Q: What does DFT-HSE06 give for AlRhF6 (space group R-3)?
A: The energy of formation is -2.74 eV/atom.

Q: What does DFT-HSE06 give for KIrSe2 (space group R-3m)?
A: The energy of formation is -0.81 eV/atom.

Task: estimate the vdW-DF3-opt1 result for ordered Mg0.5Cd0.25Zn0.25Te0.5Se0.5 (space group Pmm2).
Answer: energy of formation -0.76 eV/atom

Task: estimate the DFT (LDA) result for Ti5NbAl2C4 (space group P3m1) (remark: doubtful: it includes the strain energy of another functional's geometry).
Answer: energy of formation -0.81 eV/atom

Q: What does DFT (LDA) give for antiperovskite Sr3SnO (space group Pm-3m)?
A: The energy of formation is -1.71 eV/atom.

Task: estimate the DFT-PBEsol result for ordered Ga0.6Al0.4As0.2Sb0.8 (space group Imm2).
Answer: energy of formation -0.15 eV/atom

Q: What does DFT-HSE06 give for Mg6Cu2AuBi3 (space group Immm)?
A: The energy of formation is -0.13 eV/atom.

Q: What does DFT-PBEsol give for LaGaOSe2 (space group Pca21)?
A: The energy of formation is -1.86 eV/atom.

Task: estimate the DFT-PBEsol result for Ge13C (space group I-4m2).
Answer: energy of formation 0.19 eV/atom

Q: What does DFT-PBEsol give for NbRuIrMo (space group Pmmm)?
A: The energy of formation is -0.23 eV/atom.

Task: estimate the DFT-PBEsol result for Ca2Rh (space group I4/mcm).
Answer: energy of formation -0.30 eV/atom

Q: What does PET-OMat-S (machine-learned potential) give for AgPt2Zn (space group I-4m2)?
A: The energy of formation is -0.18 eV/atom.